Computed values

| compound | symmetry | theory | largest atomic spin magnetic moment [Bohr magnetons] |
|---|---|---|---|
| rhombohedral CrNiO3 | No. 148 | PBE+U | 2.680 |
| cubic HgCoMn4O8 | No. 216 | PBE+U | 4.080 |
| SrCoMn2O6 | C2/m | PBE+U | 3.660 |
| orthorhombic Na2CaCoF7 | No. 46 | PBE+U | 3.280 |